Computed values

crystal, symmetry, system, theory, remark, result
amorphous In-Zn oxide (In:Zn = 1:2), -, O atom (of those within 4 Å) whose 1s level changes most at an O vacancy holding one H (charge -1; with two electrons trapped on metals), r2SCAN ΔSCF, "not checked against measurements; a learned potential made the glass; without the cell's charged background, about 0.2 eV higher per unit of positive charge; most sites may ionize in a larger cell; some sites include a lasting rearrangement of the glass; most sites are probably less stable than at charge +1", "O 1s BE shift vs. the defect-free film's O mean (average of 24 sites) -0.21 eV; O 1s core-level binding energy shift relative to the O average in the defect-free film (minimum over 24 sites) -1.01 eV; Eb(O 1s, highest of 24 sites) − Eb(O 1s, defect-free film mean) 0.43 eV; mean core-level binding-energy shift ΔEB of O 1s (3 sites bonded to 2 In and 1 Zn, zero at the O average of the defect-free film) -0.71 eV; mean core-level binding-energy shift ΔEB of O 1s (7 sites bonded to 2 In and 2 Zn, zero at the O average of the defect-free film) 0.06 eV; mean core-level binding-energy shift ΔEB of O 1s (6 sites bonded to 1 In and 3 Zn, zero at the O average of the defect-free film) -0.13 eV"
single Y interstitial in silicon-rich amorphous SiN:H with 13% H content, -, "q = +1, midgap Fermi level, mean over the most stable site in each supercell", DD-PBE0 on r2SCAN geometries, not checked against measurements; the glass is a bond-switching model, solution energy relative to a free Y atom -5.17 eV
interstitial H in amorphous Sn-Zn oxide (Sn:Zn = 2:1), -, "charge -1, with H bonded to Sn at 1.69 Å, and 2.19 Å from the nearest O", r²SCAN, a learned potential made the glass; this method's wavenumbers just missed their lab check, highest-frequency H vibrational mode (harmonic) 2019 cm-1; Bader charge of H -0.29 e
interstitial O atom close to the interface of amorphous HfO2 with single-layer WSe2, -, "0.2 Å into the monolayer WSe2 from interface 1, bonded to 1 Hf + 1 Se at charge 0, bonded to 3 Hf at charge -2", HSE06+D3(BJ), one site in one model; a metastable level; this method missed its lab check, "(0/-1) charge transition level above the VBM of monolayer WSe2 1.15 eV; (0/-1) defect level below EC of 1L WSe2 0.60 eV; Et − Ev (0/-1), a-HfO2 3.52 eV; separation between the amorphous HfO2 conduction-band edge and the 0/-1 trap level, EC − Et 2.04 eV"
BHF2(ads) → BF2(ads) + H(ads) on the Pt(111) surface, -, -, optB88-vdW//rev-vdW-DF2, not checked against measurements, "reaction energy relative to isolated adsorbed species, without coadsorbate interactions -1.16 eV"
the gas-phase protolysis Sb(N(CH3)2)3 + CH3OH → Sb(N(CH3)2)2(CH3O) + HN(CH3)2, -, -, transition-state theory with Eckart tunneling on ωB97M-V//ωB97X-D3(BJ), this method missed its lab check on rates, "log₁₀ reaction probability per collision (100 °C, high-pressure limit) -7.3; log₁₀ reaction probability per collision (200 °C, high-pressure limit) -7.0; log₁₀ reaction probability per collision (300 °C, high-pressure limit) -6.7; log₁₀ reaction probability per collision (400 °C, high-pressure limit) -6.5"
single Zn adatom on uncoated TaC(100), -, -, rev-vdW-DF2, the same calculation in r2SCAN+rVV10 missed its lab check on barriers, adatom migration barrier for hopping in the most favourable direction 0.032 eV
rutile SnO2, P42/mnm, "Ga on Sn's site next to Sb on Sn's site, charge +1, spin 1/2, about Cs symmetry, nucleus: Ga with 6 O at 1.96 to 2.16 Å, part of the defect, 2.16 Å from the atom with the most spin", DD-PBE0 on HSE06 geometries, -, CQ(⁶⁹Ga) 21.4 MHz; site spin magnetisation (Voronoi-cell integration) -0.007 electrons